First-principles data

compound & space group & functional & result \\
\hline
TiSeS & P21/m & r²SCAN+rVV10 & interband ε2 (0.5 eV) 6.8; interband ε2 (0.75 eV) 10; interband ε2 (1 eV) 11; interband ε2 (1.25 eV) 13; interband ε2 (1.5 eV) 21; interband ε2 (2 eV) 13 \\
tetragonal calcium palladium zinc arsenide (Ca2Pd3ZnAs4) & P-4m2 & DFT (r2SCAN) & interband ε2 (0.5 eV) 63; interband ε2 (0.75 eV) 40; interband ε2 (1 eV) 22; interband ε2 (1.25 eV) 20; interband ε2 (1.5 eV) 15; interband ε2 (2 eV) 7.1 \\
orthorhombic intermetallic SrAg2ZnIn & Imm2 & DFT (r2SCAN) & interband ε2 (0.5 eV) 50; interband ε2 (0.75 eV) 42; interband ε2 (1 eV) 28; interband ε2 (1.25 eV) 26; interband ε2 (1.5 eV) 30; interband ε2 (2 eV) 13 \\
Sc3P2 & Pnma & DFT (r2SCAN) & interband ε2 (3 eV) 11; interband ε2 (5 eV) 8.2 \\
tetragonal intermetallic ThPb & I4_1/amd & DFT (r2SCAN) & interband ε2 (3 eV) 15; interband ε2 (5 eV) 11 \\
tetragonal intermetallic Mg5Rh2AgIn2 & P4/mbm & DFT (r2SCAN) & interband ε2 (0.5 eV) 83; interband ε2 (0.75 eV) 63; interband ε2 (1 eV) 56; interband ε2 (1.25 eV) 33; interband ε2 (1.5 eV) 23; interband ε2 (2 eV) 18 \\
cubic intermetallic TiRuRhZn & F-43m & DFT (r2SCAN) & interband ε2 (3 eV) 32; interband ε2 (5 eV) 9.0 \\
tetragonal intermetallic Ti5VCo4 & P4/mmm & DFT (r2SCAN) & interband ε2 (0.5 eV) 67; interband ε2 (0.75 eV) 38; interband ε2 (1 eV) 21; interband ε2 (1.25 eV) 20; interband ε2 (1.5 eV) 21; interband ε2 (2 eV) 20 \\
rhombohedral zinc gold oxide (ZnAuO2) & R-3m & DFT (r2SCAN) & interband ε2 (3 eV) 1.7; interband ε2 (5 eV) 7.0 \\
CaRhIrGe2 & I-4m2 & DFT (r2SCAN) & interband ε2 (3 eV) 11; interband ε2 (5 eV) 7.3 \\
VFe4Co & P4/mmm & DFT (r2SCAN) & interband ε2 (0.5 eV) 70; interband ε2 (0.75 eV) 60; interband ε2 (1 eV) 39; interband ε2 (1.25 eV) 28; interband ε2 (1.5 eV) 24; interband ε2 (2 eV) 23 \\
orthorhombic barium copper arsenide (BaCu4As2) & Cmmm & DFT (r2SCAN) & interband ε2 (0.5 eV) 14; interband ε2 (0.75 eV) 9.0; interband ε2 (1 eV) 7.1; interband ε2 (1.25 eV) 6.0; interband ε2 (1.5 eV) 6.9; interband ε2 (2 eV) 11 \\
orthorhombic intermetallic Ba3ZnGa2 & Cmmm & DFT (r2SCAN) & interband ε2 (0.5 eV) 69; interband ε2 (0.75 eV) 43; interband ε2 (1 eV) 29; interband ε2 (1.25 eV) 20; interband ε2 (1.5 eV) 20; interband ε2 (2 eV) 13 \\
CoRh3 & P63/mmc & DFT (r2SCAN) & interband ε2 (0.5 eV) 131; interband ε2 (0.75 eV) 98; interband ε2 (1 eV) 68; interband ε2 (1.25 eV) 61; interband ε2 (1.5 eV) 55; interband ε2 (2 eV) 35 \\
IrCuB & Fdd2 & DFT (r2SCAN) & interband ε2 (0.5 eV) 61; interband ε2 (0.75 eV) 42; interband ε2 (1 eV) 38; interband ε2 (1.25 eV) 27; interband ε2 (1.5 eV) 20; interband ε2 (2 eV) 18 \\
rhombohedral intermetallic CuAu6 & R-3m & DFT (r2SCAN) & interband ε2 (3 eV) 5.7; interband ε2 (5 eV) 4.5 \\